DFT results

orthorhombic Pca2₁ Hf0.5Zr0.5O2 ((111) layer strained biaxially by +1%, random alloy modelled by a single Hf16Zr16O64 SQS, no domain walls, long axis as 1 and polarization direction as 3, fluorite taken as the nonpolar reference) was studied in PBEsol (remark: not checked against measurements), where its elastic stiffness coefficient c44 (Voigt notation) equals 84 GPa, its elastic stiffness coefficient c55 (Voigt notation) equals 81 GPa and its elastic stiffness coefficient c66 (Voigt notation) equals 121 GPa.
the Li–Y pair (neutral atoms, isolated) (lowest-lying state found, central collision (b = 0), energy in the centre-of-mass frame) was studied in scalar-relativistic Hartree-Fock (remark: not checked against measurements), where its distance of closest approach at 1 eV equals 2.064 angstrom, its distance of closest approach at 3 eV equals 1.707 angstrom, its distance of closest approach at 10 eV equals 1.331 angstrom, its distance of closest approach at 30 eV equals 1.038 angstrom, its distance of closest approach at 100 eV equals 0.729 angstrom and its distance of closest approach at 300 eV equals 0.502 angstrom.
Within r2SCAN-D4//ωB97X-D3(BJ), the process WOF4(AsH3)(g) + e⁻ → WOF3(AsH3)(g) + F⁺(g) + 2e⁻ (remark: not checked against measurements) is found to have a minimum energy thermochemically required for the reaction at 0 K of 22.93 eV.
Interstitial Cl in C (space group Fd-3m) (in the lowest form on its migration path) was studied in HSE06 (remark: the same calculation in r2SCAN missed its lab check), where its V_rel (q = +1, EF = VBM) equals 17.7 Å^3 and its Ω_rel for q = +1 with EF at the conduction-band minimum equals 18.6 Å^3.
the gas-phase dissociation Ta(NtBu)(NMe2)2 → Ta(NMe2)2 + NtBu was studied in r2SCAN-D4//ωB97X-D3(BJ) (remark: not checked against measurements), where its D_0 equals 6.00 eV.
interstitial Cl in amorphous InGaZnO4 of low density (5.24 g/cm³) (at a site where it rests at charge -1 as a chloride ion, with Cl bonded to Zn at 2.31 Å, Zn at 2.36 Å, Fermi level at the conduction band minimum, against ½Cl2) was studied in r2SCAN (remark: a learned potential made the glass; not checked against measurements; one site in one model), where its defect formation energy, q = -1 equals -1.60 eV.
Within ωB97M-V/SMD//B3LYP-D4, H3PO4-promoted Si–N hydrolysis of the silicon nitride model cluster Si(OH)3-NHSiH3 in water (3 extra explicit H2O, [etchant] = 1 M, associative pathway) (remark: this method missed its lab check; in ωB97M-V/SMD it lies below a neighboring minimum, so is no barrier from that side) is found to have a Gibbs free energy change from the isolated reactants to the second transition state (hydrogen transfer) at 25 °C of 22.8 kJ/mol.
Within r2SCAN+rVV10, adsorbed CO2 on the hydroxylated (-111) surface of monoclinic HfO2, with 2.3 terminal and 2.3 bridging OH groups per nm² (coverage 0.76 per nm², reacted: CHO3 (with OH from the surface, on Hf)) (remark: not checked against measurements; other products may be lower) is found to have an adsorption energy with surface reaction, referenced to the gas-phase molecule (exothermic negative) of -1.22 eV.
The reaction [C4H9S]* + Hf(NMe2)4 → NMe2* + [C4H9S]Hf(NMe2)3 (Hf(NMe2)4 = tetrakis(dimethylamido)hafnium) at a full inhibitor layer of butanethiol (bound by BuSH → C4H9S* + ½ H2; 6.1 per nm²), less one molecule per cell, on clean Cu(111) (supercell area 1.48 nm², p_gas = 10 Pa) was studied in transition-state theory on optB88-vdW//r2SCAN+rVV10 (remark: not checked against measurements; a surface atom is drawn up, over an unknown barrier; an inhibitor lifts off the surface, over an unknown barrier; from a constrained structure, not a true saddle; with estimated vibrations), where its log10 of the first-order rate constant for reaction of the adsorbed species, in s⁻¹, at 250 °C equals -18.8.
Within ωB97M-V/SMD//B3LYP-D4, Y–O bond cleavage in YCl2(H2O)-OY(OH)2(H2O) (a cluster model of Y2O3) by HF together with H3O⁺ in aqueous solution (1 M pre-complexed etchant, +3 explicit H2O, new metal-ligand bond forms first) (remark: this method missed its lab check; the change with temperature is unreliable; the metal has fewer neighbors than in many solids, so may react far more easily than its film; the metal may hold too few waters; ωB97M-V's barriers on metals are below measured ones; forms with a further bridge, which can be much lower, were left out) is found to have a free energy of activation ΔG_act (80 °C, max. rise from reactants or any prior minimum) of 63.0 kJ/mol and a log10 of the Eyring rate constant per bond (s⁻¹) at 80 °C and 1 M preassociated etchant of 3.5.
Within optB88-vdW//rev-vdW-DF2, the reaction Mo((CH3)3CN)2(N(CH3)2)* → Mo((CH3)3CN)2* + N(CH3)2* on Mo(110) (remark: the same calculation in rev-vdW-DF2 missed its lab check) is found to have an activation energy (Ea) relative to the adsorbed reactant state of 0.44 eV.
Sb on Si's site next to interstitial C in diamond cubic Si (space group Fd-3m) (charge 0, Cs symmetry, local vibrational mode: the 3rd highest of 3, mostly of atoms other than the defect's C) was studied in PBEsol at r2SCAN's lattice, where its harmonic wavenumber for a supercell of 64 lattice sites with single-k-point sampling equals 526 cm^-1.
Within CCSD(T)//ωB97X-D3(BJ), the gas-phase dissociation IrMeCl → IrCl + CH3 (remark: not checked against measurements; a ground state's spin is unsure) is found to have a D_0 of 2.68 eV.
Within r2SCAN+rVV10, a freestanding hexagonal BN monolayer with one B atom replaced by Sn and one H atom adsorbed next to it (remark: depends on the cell's size; not checked against measurements) is found to have a formation energy when neutral (from α-Sn, H2 gas and α-B) of 4.19 eV.
A Si atom (in Cl4Si2; bonded to 2 Cl and Si, and to O of the surface; one of 2 alike) of reacted Si2Cl6 (split into Cl4Si2 (on O and Zr) and 2 × Cl (on Zr)) on bare (-111) surface of monoclinic ZrO2 (surface coverage 0.75 nm⁻²) was studied in PBEsol ΔSCF on r2SCAN+rVV10 geometries (remark: its lab check passed, but had no case like this; other products may be lower), where its Si 2p3/2 core-level binding energy (CLBE, from the surface's pre-adsorption vacuum level, aligned to one measured peak) equals 107.66 eV.
The reaction [C6H5N]H* + Ru(EtCp)2 → [C6H5N]Ru(EtCp)* + EtCpH (Ru(EtCp)2 = bis(ethylcyclopentadienyl)ruthenium) at a full inhibitor layer of aniline (bound by aniline + OH* → C6H6N* + H2O; 3.6 per nm²) on Co native oxide surface model: wurtzite CoO(0001), 5.7 OH/nm², all bridging (supercell area 1.40 nm², p_gas = 10 Pa) was studied in transition-state theory on optB88-vdW//r2SCAN+rVV10 (remark: not checked against measurements; from a constrained structure, not a true saddle; this method nearly closes the oxide's gap; with estimated vibrations), where its log10 of the first-order rate constant for reaction of the adsorbed species, in s⁻¹, at 250 °C equals -38.2.